Calculated properties

- (210)-oriented selenium diiodide surface in #136: r2SCAN+rVV10 surface formation energy 0.12 J m⁻²
- Mn3CuAl4 in #47: DFT-r2SCAN net magnetic moment μ 0.00 μB per atom
- ZrMn6GaGe5 in P-6m2, (10-10) surface: DFT-r2SCAN surface formation energy 1.52 J m⁻²
- PdAu3In in #63: DFT-r2SCAN rigidity modulus 31 GPa, Young modulus 86 GPa
- MnPd7 in #225: DFT-r2SCAN maximum local magnetic moment 4.27 μ_B, magnetic polarization J 0.63 T, magnitude of the spin polarization at the Fermi level 56 %, energy gain of the FM state over the most stable alternative spin configuration 24 meV per magnetic atom
- zirconium disilicide in #63: the RPA on the bulk modulus (on r2SCAN's orbitals) B_RPA 131.6 GPa
- Ni4As3SeS4 in R3: DFT-r2SCAN average volume per atom 15.6 Å³/atom
- Ba3Ni6V2O8(AsO4)4 in #1: DFT-r2SCAN average volume per atom 12.8 Å³/atom
- AlSiCN in P3m1: G0W0@r2SCAN calculated smallest vertical QP gap minus fundamental QP gap (G₀W₀ without e–h interaction) 0.91 eV
- Y3MnO7 in #38: DFT-r2SCAN volumetric mass density 5.33 g/cm^3, signed distance to the hull of all other phases (positive above) 66 meV atom⁻¹, cohesion energy 6.39 eV per atom
- KFeF4 in Cmcm: r2SCAN+U calculated VBM–CBM gap 3.62 eV
- ordered Hf0.75Ti0.25N in #166: DFT-r2SCAN rigidity modulus 175 GPa, Young modulus 434 GPa